Task: estimate the r²SCAN result for TaAl₂W₆Ti₃ [#44].
Answer: mean distance from Al to its 14 nearest neighbours 2.936 Å